G0W0 from r²SCAN predicts that BaSbO2Cl (space group Cmcm) has a calculated QP gap at the G0W0 level of 4.89 eV.
HSE06 with spin-orbit coupling where it matters, over all directions gives alumotantite (AlTaO$_4$) an electron effective mass of 1.17 mₑ.
r²SCAN, initial state alone gives monoclinic Pd1 S6 Ta2 (space group C2/m, #12) (element: S) an average S 2p3/2 binding energy in the initial-state approximation of 161.22 eV and a largest initial-state S 2p3/2 core-level shift between any two sites of 0.36 eV.
r²SCAN predicts that the (101) face of tetragonal Ag1 S4 Tl1 Zn2 (space group I$\bar{4}$2m, #121) has a γ$_{surf}$ of 0.49 J m⁻².
r²SCAN gives the (001) face of orthorhombic Ga3 Ir1 Mg2 (space group Cmcm, #63) a γ$_{surf}$ of 0.83 J m⁻².
r²SCAN predicts that tetragonal Co2 Ti3 (space group P4/mmm, #123) has a formation enthalpy of -0.31 eV atom⁻¹.
r²SCAN gives tetragonal Sc1 Si1 V1 (space group P4/nmm, #129) a cell volume per atom of 16.6 Å^3/atom.
r²SCAN gives orthorhombic Cu1 Pd1 Sr1 (space group Pnma, #62) a cell volume per atom of 21.1 Å^3/atom.
r²SCAN gives Y2Ir3Si5 (space group Ibam) a magnetic moment per atom of 0.00 μB per atom.
r²SCAN gives Pd4Ag (space group R-3m) (remark: the magnetic order is undecided) a magnetic moment per atom of 0.25 μB per atom.
r²SCAN predicts that TiPo (space group P63/mmc) (no spin) has a formation enthalpy of -0.23 eV atom⁻¹.
r²SCAN predicts that monoclinic Bi2 Ca1 O4 (space group C2/c, #15) has a volumetric mass density of 7.01 g/cm3, a formation energy ΔE$_{cp}$ relative to the most competing phases of -13 meV per atom and an E$_{coh}$ of 4.45 eV atom⁻¹.